DFT results

Formula	Case	Method	Remark	Shortest Ti–O bond length [Å]	Length of the longest titanium–oxygen bond [Å]	d(Ti–N_ads) [Å]
hydroxylated anatase TiO2(001), with 4.7 terminal OH per nm²	surface Ti atom (bonded to 5 O, and to N of the adsorbate; 1.4 Å below the adsorbate-free surface's top heavy atom) beside reacted Hf(NMe2)4 (turned into C8H25HfN4 (with H from the slab, on O and Ti)), coverage 0.78 per nm²	r2SCAN+rVV10	the real surface's full reconstruction is left out; other products may be lower	1.80	2.16	2.17